Simulation summary

Task: estimate the r2SCAN+rVV10 result for an O atom (in Cl3H2HfO3Si; bonded to Si and Hf) of the adsorbed product of the step Si-O-H* + HfCl4 → Si-O-HfCl3* + HCl (earlier: SiCl4 binds at O-H and loses Cl as HCl, then H2O replaces the grafted group's Cl with OH, releasing HCl (three times)) on SiO2(101) (α-cristobalite, single SiOH: 4.9 nm⁻²) (coverage 0.61 per nm²) (remark: the product may have lower forms).
Answer: O–Si bond length 1.63 Å, O–Hf bond length 1.90 Å and height z (z = 0 at the top heavy atom of the adsorbate-free surface) 1.9 Å

Task: estimate the r2SCAN on r2SCAN+rVV10 geometries result for the reaction Si-O + NH3 → Si-NH2 + H-O of one molecule with one Si-O bond in amorphous phase of Si4O5N2 (at one 1.65 Å bond picked for a low transition state, with the attacked Si bonded to 2 O and 2 N, and the leaving O to 2 Si at an angle of 91° to the bond) (remark: barely checked against measurements; a learned potential made the glass; probably about 0.2 eV too low, to judge by coupled cluster on molecules).
Answer: TS energy (relative to the isolated molecule and bare glass) 0.50 eV and reaction barrier measured from the molecule's most stable state beside the bond 0.59 eV

Task: estimate the r²SCAN result for an In atom (bonded to 5 O; 3.72 Å from the defect) at an O vacancy (charge +2; the missing O was bonded to 1 In, 1 Ga and 2 Zn; nearest metals Zn at 2.3 Å, Zn at 2.3 Å, Ga at 2.9 Å, Ga at 3.2 Å and In at 3.7 Å) in amorphous In-Ga-Zn oxide (In:Ga:Zn = 4:2:3) (remark: not checked against measurements; a learned potential made the glass; includes a lasting rearrangement of the glass; without the cell's charged background, about 0.2 eV higher per unit of positive charge; with the core hole its sign may differ).
Answer: initial-state chemical shift of the In 1s binding energy from its mean in the defect-free film 0.27 eV and In 1s binding energy shift in the initial-state approximation, relative to the same atom without the defect 0.10 eV

Task: estimate the LDA on r2SCAN+rVV10 geometries result for a wurtzite Al0.67Sc0.33N(0001) thin-film capacitor with its top and bottom Al(111) electrodes shorted together (8 cation planes thick, ordered alloy with zigzag chains of the rarer cation, fcc Al strained to fit the film, abrupt single-domain model, with 1/3 H added for each outermost cation at its top interface) (remark: not checked against measurements; an electrode reconstructed; such voltages were far off in lab checks, mostly with the wrong sign).
Answer: built-in potential at zero displacement field (top minus bottom electron barrier) -0.04 V